Calculated properties

a-InGaZnO (In:Ga:Zn = 5:1:6), O atom (bonded to 2 In and 2 Zn at 1.96 to 2.29 Å), quenched structure 6, no defects / HSE06 on r2SCAN geometries (remark: such values missed their lab check; a learned potential made the glass) / oxygen-17 quadrupolar coupling C_Q: -2.42 MHz
reaction Al(CH₃)₃Cl(a) + Cu(a) → Al(CH₃)₂Cl(a) + Cu(CH₃)(a) on Al/Cu-terminated (001) η2-CuAl (axis setting b < c < a) / rev-vdW-DF2 (remark: this method missed its lab check) / energy barrier measured from the isolated adsorbed reactants: 0.63 eV
α-quartz silicon dioxide, O vacancy adjacent to Zr substituting for Si (V_O–Zr_Si), N↑ − N↓ equivalent to 0 μB at q = 0 and 1 μB at q = -1 / DFT (r2SCAN) / mass-weighted atomic displacement between the relaxed 0 and -1 charge states: 2.32 amu^½ Å / maximum ionic displacement between the 0 and -1 charge states: 0.18 Å
gaseous WOCl4(thf), name: tetrachlorooxo(tetrahydrofuran)tungsten / ωB97M-V//ωB97X-D3(BJ) (remark: an electronic state is unsure) / E(cation, optimized) − E(cation, neutral geometry): -1.04 eV
monoclinic HfO2 (P21/c), Hg on Hf's site, charge -3, spin 1/2, about C1 symmetry, nucleus: Hg with 6 O at 2.28 to 2.59 Å, part of the defect and with the most spin / hybrid DFT (HSE06) (remark: this charge is never the stable one; the isotropic part lacks core polarization) / ¹⁹⁹Hg hyperfine tensor eigenvalue of smallest absolute value: 31815 MHz / intermediate-magnitude principal value of the ¹⁹⁹Hg hyperfine tensor: 31821 MHz / Hg-199 hyperfine principal value with the largest modulus: 31858 MHz
wurtzite AlN (P63mc), Si on Al's site next to Zn on Al's site, charge +1, spin 1/2, about C1 symmetry / hybrid DFT (HSE06) / total spin population on the Al atoms: 0.00 electrons / total spin population on the N atoms: 0.95 electrons / total spin population on the Si atoms: 0.00 electrons / total spin population on the Zn atoms: 0.05 electrons
rhombohedral IGZO (ZnInGaO₄) (R3m), Ce substituting for Ga (Ce_Ga), ordered structure, charge state +1, phonon-carrier scattering neglected, defect concentration 1×10²⁰ cm⁻³, directionally averaged / PBEsol (partly with r2SCAN force constants) + T-matrix and Boltzmann transport (remark: the same calculation in r2SCAN missed its lab check on dopants that give free carriers; the defect's scattering is probably a little low; the real, disordered material conducts heat much less well) / lattice thermal conductivity κL at 300 K including only the force-constant perturbation of the defect: 19.9 W/m-K
clean (110) surface of tungsten, one impact of a neutral 50 eV Ar atom, incidence angle 55° from the surface normal, impact parameters 1.26 and 1.01 Å to two top-layer W atoms, slab at 0 K, depth measured from the topmost host atom, positive inward / r2SCAN molecular dynamics (remark: one trajectory, not a mean) / increase in potential energy at t = 74.8 fs: 6.08 eV / increase in potential energy at t = 115.4 fs: 6.60 eV / increase in potential energy at t = 157.4 fs: 5.71 eV